DFT results

orthorhombic Rh3RuCs2Sb4 (space group No. 21) was studied in DFT-PBEsol, where its formation energy per atom equals -0.41 eV atom⁻¹.
Within HSEsol, monoclinic Al3TeS2 (space group No. 8) is found to have a formation energy per atom of -0.81 eV atom⁻¹.
monoclinic TaAlSrO5 (space group No. 15) was studied in hybrid DFT (HSE06), where its formation energy per atom equals -3.16 eV atom⁻¹.
monoclinic AcPb2Br2F5 (space group No. 12) was studied in r2SCAN+rVV10, where its formation energy per atom equals -2.94 eV atom⁻¹.
Within DFT (r2SCAN), orthorhombic GeSi2 (space group No. 74) is found to have a formation energy per atom of 0.01 eV atom⁻¹.
Within r2SCAN+D4, trigonal PtLiTe (space group No. 164) is found to have a formation energy per atom of -0.51 eV atom⁻¹.
Within DFT (r2SCAN), orthorhombic CdAsP (space group No. 24) is found to have a formation energy per atom of -0.15 eV atom⁻¹.
tetragonal ZrGaSe (space group No. 129) was studied in DFT (r2SCAN), where its formation energy per atom equals -1.08 eV atom⁻¹.